[ωB97M(2)//PBE0-D3(BJ)] the gas-phase reaction B(CF3)3 → B(CF3)2 + CF3 (remark: not checked against measurements): bond dissociation enthalpy, ΔH_298 = 425.1 kJ/mol
[ωB97M-V//PBE0-D3(BJ)] gas-phase reaction PH2(NEtMe) → PH2 + NEtMe (remark: not checked against measurements): bond dissociation enthalpy, ΔH_298 = 278.3 kJ/mol, Gibbs free energy of reaction at 298 K and 1 bar = 226 kJ/mol, Gibbs free energy of reaction at 500 K and 1 bar = 190 kJ/mol, Gibbs free energy of reaction at 700 K and 1 bar = 155 kJ/mol